| compound | symmetry | theory | result |
|---|---|---|---|
| GaV4GeN2 | P-6m2, hexagonal | DFT-r2SCAN | magnetic moment at the Ga site 0.03 Bohr magnetons |
| MnCuRbBr6 | C2, monoclinic | r2SCAN+U+rVV10 | magnetic moment at the Cu site 0.48 Bohr magnetons; magnetic moment at the Mn site 4.02 Bohr magnetons |